Calculated properties

## Ti4AuZn5 (C2/m)
r²SCAN results
product of resistivity and electron mean free path along the least favourable axis: 30.5 ×10⁻¹⁶ Ω m²

## Y5Mg4Au (P4/mmm, tetragonal)
r²SCAN results
product of resistivity and electron mean free path along the least favourable axis: 22.6 ×10⁻¹⁶ Ω m²
spin polarization of the current: -8 %